First-principles data

Within HSE12s, PtRu2Ti (space group #11) is found to have an average DOS within approximately ±0.2 eV of the Fermi level of 0.669 states/eV per atom.
Within vdW-DF-cx, IrNiCu2 (space group C2/m) (-1% biaxial strain in the (100) plane) is found to have an average DOS within approximately ±0.2 eV of the Fermi level of 0.969 states/eV per atom and a mean magnitude of the group velocity on the Fermi surface of 2.888 10⁵ m/s.
RbIn2TiCl6 (space group R3) (-1.5% biaxial strain in the (0001) plane) was studied in MS-B86bl, where its average DOS within approximately ±0.2 eV of the Fermi level equals 0.492 states/eV per atom, its spin polarization ratio near the Fermi energy equals 100 % and its maximum spin magnetic moment on a single atom equals 0.934 μ_B.
Al4CoPtRu2 (space group #99) (constrained to the CoPtNi2Al4 lattice) was studied in MS0, where its average DOS within approximately ±0.2 eV of the Fermi level equals 0.396 states/eV per atom.
Within r²SCAN, HgPt2Sn4 (space group #166) is found to have an average DOS within approximately ±0.2 eV of the Fermi level of 0.328 states/eV per atom.
Within MS2, FeNiSb2Zr4 (space group #6) is found to have an average DOS within approximately ±0.2 eV of the Fermi level of 0.765 states/eV per atom.
Li2O3Rh (space group #71) (constrained to the Li2TaO3 lattice) was studied in r²SCAN, where its average DOS within approximately ±0.2 eV of the Fermi level equals 0.621 states/eV per atom.
Within LAK, Ti2V2C3 (space group R3m) (+2% biaxial strain in the (0001) plane, other dimensions held) is found to have an average DOS within approximately ±0.2 eV of the Fermi level of 0.375 states/eV per atom.
CoCr8 (space group #139) (+4.5% equibiaxial strain in (001), other strain components zero) was studied in GGA-PBEsol, where its average DOS within approximately ±0.2 eV of the Fermi level equals 1.027 states/eV per atom, its spin polarization ratio near the Fermi energy equals 13.86 %, its maximum spin magnetic moment on a single atom equals 1.450 μ_B, its energy relative to the unstrained structure equals 79.00 meV/atom and its average in-plane stress (tensile positive) equals 23.04 GPa.
AgBi3Ca2Ni4 (space group #115) (constrained to the Ca2Ni4AgSb3 lattice) was studied in HSE (remark: doubtful), where its average DOS within approximately ±0.2 eV of the Fermi level equals 0.390 states/eV per atom.
Within rMS-RPBEl, AgNiS2 (space group P63/mmc) is found to have an average DOS within approximately ±0.2 eV of the Fermi level of 0.656 states/eV per atom.
CN4Nb2Ta3 (space group #156) was studied in r2SCAN+SOC, where its average DOS within approximately ±0.2 eV of the Fermi level equals 0.293 states/eV per atom.